Computed values

barium-doped HfO<sub>2</sub> in the polar Pca2_1 phase, Ba on 3.12% of cation sites with compensating V_O on 1.56% of O sites, (111) film at -1% biaxial strain, one quasi-random Hf31BaO63 cell, uniform polarization reversal with oxygen crossing the cation planes, through Pbcm by DFT (LDA) (remark: the same calculation in r2SCAN+rVV10 missed its lab check; real films switch at far lower fields) → homogeneous-switching coercive field from the path's steepest slope, forward 20.0 MV/cm, intrinsic switching field from the maximum slope of the energy path, backward 22.6 MV/cm
gadolinium-doped wurtzite GaN (33.3% of cation sites), stress-free, one quasi-random Ga32Gd16N48 cell, uniform polarization reversal through the layered hexagonal structure by r2SCAN+rVV10 (remark: this method missed its lab check; real films switch at far lower fields) → homogeneous-switching coercive field from the path's steepest slope, forward 24.8 MV/cm, intrinsic switching field from the maximum slope of the energy path, backward 26.4 MV/cm
hexagonal wurtzite Al<sub>0.67</sub>Sc<sub>0.33</sub>N having Zn on 6.25% of its cation sites and compensating vacancies on 2.08% of its N sites, stress-free, one quasi-random Al29Sc16Zn3N47 cell, uniform polarization reversal through the layered hexagonal structure by r2SCAN+rVV10 (remark: this method missed its lab check; real films switch at far lower fields) → homogeneous-switching coercive field from the path's steepest slope, forward 12.7 MV/cm, intrinsic switching field from the maximum slope of the energy path, backward 11.2 MV/cm
gadolinium-doped ZrO<sub>2</sub> in the polar Pca2_1 phase, Gd on 6.25% of cation sites with compensating V_O on 1.56% of O sites, (111) film at -2% biaxial strain, one quasi-random Zr30Gd2O63 cell, uniform polarization reversal with oxygen crossing the cation planes, through Pbcm by DFT-r2SCAN (remark: the same calculation in r2SCAN+rVV10 missed its lab check; the polar phase is strongly distorted; real films switch at far lower fields) → homogeneous-switching coercive field from the path's steepest slope, forward 14.0 MV/cm, intrinsic switching field from the maximum slope of the energy path, backward 13.6 MV/cm
cation–anion codoped Pca2₁ ZrO<sub>2</sub> (Sc on 6.25% of cation sites, F on 3.12% of anion sites), stress-free, one quasi-random Zr30Sc2O62F2 cell, uniform polarization reversal with oxygen crossing the cation planes, through Pbcm by DFT-PBEsol (remark: the same calculation in r2SCAN+rVV10 missed its lab check; real films switch at far lower fields) → homogeneous-switching coercive field from the path's steepest slope, forward 13.9 MV/cm, intrinsic switching field from the maximum slope of the energy path, backward 13.9 MV/cm
cation–anion codoped Pca2₁ HfO<sub>2</sub> (Sc on 3.12% of cation sites, F on 1.56% of anion sites), stress-free, one quasi-random Hf31ScO63F cell, uniform polarization reversal with the polar and spacer layers swapping roles by DFT-r2SCAN (remark: the same calculation in r2SCAN+rVV10 missed its lab check; another path to the same state is lower; real films switch at far lower fields) → homogeneous-switching coercive field from the path's steepest slope, forward 19.4 MV/cm, intrinsic switching field from the maximum slope of the energy path, backward 18.7 MV/cm
wurtzite GaN with Sc on 37.5% of the cation sites, stress-free, one quasi-random Ga30Sc18N48 cell, uniform polarization reversal through the layered hexagonal structure by DFT-PBEsol (remark: the same calculation in r2SCAN+rVV10 missed its lab check; real films switch at far lower fields) → homogeneous-switching coercive field from the path's steepest slope, forward 14.3 MV/cm, intrinsic switching field from the maximum slope of the energy path, backward 14.3 MV/cm
lutetium-doped wurtzite AlN (33.3% of cation sites), (0001) film at +1% biaxial strain, one quasi-random Al32Lu16N48 cell, uniform polarization reversal through the layered hexagonal structure by DFT-PBEsol (remark: the same calculation in r2SCAN+rVV10 missed its lab check; real films switch at far lower fields) → homogeneous-switching coercive field from the path's steepest slope, forward 20.9 MV/cm, intrinsic switching field from the maximum slope of the energy path, backward 20.8 MV/cm
polar orthorhombic (Pca21) HfO2, (101) film at 0% biaxial strain, uniform polarization reversal with oxygen crossing the cation planes, through Pbcm by DFT-PBEsol (remark: the same calculation in r2SCAN+rVV10 missed its lab check; real films switch at far lower fields) → homogeneous-switching coercive field from the path's steepest slope, forward 18.2 MV/cm, intrinsic switching field from the maximum slope of the energy path, backward 18.2 MV/cm
gadolinium-doped Hf<sub>0.5</sub>Zr<sub>0.5</sub>O<sub>2</sub> in the polar Pca2_1 phase, Gd on 6.25% of cation sites with compensating V_O on 1.56% of O sites, (111) film at -3% biaxial strain, one quasi-random Hf15Zr15Gd2O63 cell, uniform polarization reversal through the tetragonal structure by DFT (LDA) (remark: the same calculation in r2SCAN+rVV10 missed its lab check; real films switch at far lower fields) → homogeneous-switching coercive field from the path's steepest slope, forward 12.0 MV/cm, intrinsic switching field from the maximum slope of the energy path, backward 6.2 MV/cm
Hf<sub>0.5</sub>Zr<sub>0.5</sub>O<sub>2</sub>:(In,Ta) in the polar Pca2₁ phase, on 6.25% and 6.25% of cation sites respectively, stress-free, one quasi-random Hf14Zr14In2Ta2O64 cell, uniform polarization reversal with oxygen crossing the cation planes, through Pbcm by DFT-r2SCAN (remark: the same calculation in r2SCAN+rVV10 missed its lab check; real films switch at far lower fields) → homogeneous-switching coercive field from the path's steepest slope, forward 16.6 MV/cm, intrinsic switching field from the maximum slope of the energy path, backward 16.3 MV/cm
wurtzite AlN with B on 16.7% of the cation sites, (0001) film at 0% biaxial strain, one quasi-random Al40B8N48 cell, uniform polarization reversal through the layered hexagonal structure by r2SCAN+rVV10 (remark: this method missed its lab check; real films switch at far lower fields) → homogeneous-switching coercive field from the path's steepest slope, forward 38.0 MV/cm, intrinsic switching field from the maximum slope of the energy path, backward 37.6 MV/cm
lutetium-doped wurtzite AlN (8.33% of cation sites), (0001) film at +3% biaxial strain, one quasi-random Al44Lu4N48 cell, uniform polarization reversal through the layered hexagonal structure by DFT-PBEsol (remark: the same calculation in r2SCAN+rVV10 missed its lab check; real films switch at far lower fields) → homogeneous-switching coercive field from the path's steepest slope, forward 18.8 MV/cm, intrinsic switching field from the maximum slope of the energy path, backward 18.7 MV/cm
gadolinium-doped wurtzite GaN (8.33% of cation sites), (0001) film at -2% biaxial strain, one quasi-random Ga44Gd4N48 cell, uniform polarization reversal through the layered hexagonal structure by r2SCAN+rVV10 (remark: this method missed its lab check; real films switch at far lower fields) → homogeneous-switching coercive field from the path's steepest slope, forward 50.7 MV/cm, intrinsic switching field from the maximum slope of the energy path, backward 51.2 MV/cm
calcium-doped wurtzite ZnO (25% of cation sites), stress-free, one quasi-random Zn36Ca12O48 cell, uniform polarization reversal through the layered hexagonal structure by r2SCAN+rVV10 (remark: this method missed its lab check; real films switch at far lower fields) → homogeneous-switching coercive field from the path's steepest slope, forward 12.2 MV/cm, intrinsic switching field from the maximum slope of the energy path, backward 10.7 MV/cm
yttrium-doped wurtzite AlN (16.7% of cation sites), (0001) film at +3% biaxial strain, one quasi-random Al40Y8N48 cell, uniform polarization reversal through the layered hexagonal structure by r2SCAN+rVV10 (remark: this method missed its lab check; real films switch at far lower fields) → homogeneous-switching coercive field from the path's steepest slope, forward 22.1 MV/cm, intrinsic switching field from the maximum slope of the energy path, backward 22.0 MV/cm